Simulation summary

r²SCAN gives an H atom (of a hydroxyl; nearest O at 1.006 and 1.50 Å; its O has Ga at 1.85 Å (which has 4 O), Ga at 2.01 Å (6 O)) at interstitial H (charge -1; as a hydroxyl; nearest metals Ga at 2.2 Å, Ga at 2.5 Å, Ga at 2.7 Å, Zn at 2.8 Å and In at 3.0 Å) in amorphous InGaZnO₄ (remark: such values missed their lab check, which had only other elements; a learned potential made the glass; metals trap two of the electrons, and in HSE06 such forms are almost never as stable as charge +1; includes a lasting rearrangement of the glass) a ²H C_Q of 0.176 MHz and an EFG asymmetry parameter η of 0.10. r2SCAN+rVV10 on rev-vdW-DF2 geometries gives an ordered monolayer of the thiol C12H26S (R-SH → RS* + H*, R = dodecyl, H* on a surface anion) on bare wurtzite ZnO(10-10) (remark: not checked against measurements; a small difference, which magnifies errors) a differential reaction energy per molecule from 2.98 to 3.98 molecules/nm² (negative = favorable) of -2.6 eV and a differential reaction energy per molecule from 3.98 to 4.47 molecules/nm² (negative = favorable) of -2.6 eV. PBEsol predicts that the band of the antisymmetric Si-O stretch of O bonded to two Si (mixed with the bend of OH bonded to Si; one mode per cell) at the reacting site before the step O-H* + O-SiMe2(NMe2)* → (O)2SiMe2* + HNMe2 (earlier: SiMe2(NMe2)2 binds at O-H and loses NMe2 as HNMe2) on amorphous SiO₂ surface model (OH coverage = 4.1 nm⁻²) (1.5 nm² cell) (remark: one small patch, and a learned potential made the glass) has an average interatomic distance in the bonds that stretch of 1.649 angstrom. r2SCAN+rVV10 gives the reaction P-O + H2 → P-H + H-O of one molecule with one P-O bond in amorphous phosphosilicate with a 1:8 phosphorus-to-silicon atom ratio (represented by Si₃₂P₄O₇₄) (at one 1.55 Å bond picked as typical, with the attacked P bonded to 4 O, and the leaving O to 1 P and 1 Si at an angle of 145° to the bond) (remark: the glass is a bond-switching model) a computed electronic gap of the cell at k = 0 before the gas molecule enters of 5.77 eV, a computed E_g(Γ) of the cell in the reactant complex of 5.69 eV and a computed product-state energy gap of the cell at the Gamma point of 5.89 eV. HSE06 on r2SCAN geometries predicts that an O atom (bonded to 3 In and 1 Ga at 2.04 to 2.22 Å) in amorphous In-Ga-Zn oxide (In:Ga:Zn = 1:2:1) (defect-free, quenched sample 4) (remark: such values missed their lab check; a learned potential made the glass) has a ¹⁷O quadrupole coupling constant (C_Q) of 1.44 MHz. r2SCAN-D4//ωB97X-D3(BJ) predicts that gaseous BOI (name: iodooxoboron) (remark: not checked against measurements) has an IE_v of 10.80 eV, an adiabatic ionization energy of 10.79 eV, an adiabatic electron affinity E_ea of 0.90 eV and a vertical detachment energy of the anion of 2.47 eV. r2SCAN + T-matrix and Boltzmann transport gives Pd on Al's site in wurtzite AlN in P63mc (neutral, 3 unpaired electrons, 1e20 defects/cm³, averaged over directions) (remark: this method missed its lab check; leaves out scattering by the defect's spin or reorientation) a lattice thermal conductivity reduction at 300 K of 61 % and an additional thermal resistivity at 300 K of 4.6 m K/kW. HSE06 gives Y replacing Hf (Y_Hf) in ordered Hf₀.₅Zr₀.₅O₂ in Pc (net spin 2 μB at charge +1 and 1 μB at charge 0, in a metastable form at charge 0) (remark: the same atoms are lower as another defect; from an extrapolated curve; such values missed their lab check) a structural relaxation energy of the q = +1 state from the atomic positions of the q = 0 state of 1.00 eV and a HR factor, q = +1, starting at the q = 0 geometry of 30. LDA gives tetragonal (P42/nmc) Hf0.5Zr0.5O2 with Si on 6.25% of the cation sites and uncompensated vacancies on 1.56% of the O sites (stress-free, one quasi-random Hf15Zr15Si2O63 cell) (remark: not checked against measurements; the tetragonal cell is distorted, and is tetragonal only on average; the cell is held, and may deform if free) a one third of the trace of the optical dielectric tensor of 5.50. optB88-vdW//rev-vdW-DF2 gives Al(CH₃)₃ adsorbed on Al-terminated RuAl(100) with 14.9 × 10¹⁴ atoms/cm² of predeposited Al (1.07 nm² cell) (remark: the same calculation in rev-vdW-DF2 missed its lab check on clean surfaces; an adsorbed state may be short-lived; the layer is metastable) a chemisorption or physisorption energy (negative if bound) of -0.65 eV. HSE06 on r2SCAN geometries gives cleavage along a (111) plane doped with N at Si sites in Si (elemental silicon) in Fd3̄m (1.95 N per nm² or 1 per 4 primitive cells of the plane, neutral cell, cut between atomic planes 2.36 Å apart) (remark: not checked against measurements; may depend on the slab's thickness; less certain, as the guest may lift the face's reconstruction) a change in relaxed work of separation per N atom (bulk-to-surface segregation energy, negative if embrittling) of -1.64 eV, a relative change in relaxed W_sep vs. the pure crystal of -16.8 % and an ideal work of separation to form two relaxed surfaces of 2.55 J/m2. r2SCAN-D4//ωB97X-D3(BJ) predicts that the gas-phase dissociative electron attachment e⁻ + HfCl3(NEtMe) → HfCl3⁻ + NEtMe (remark: not checked against measurements) has a thermochemical threshold E_th(0 K) of 2.93 eV.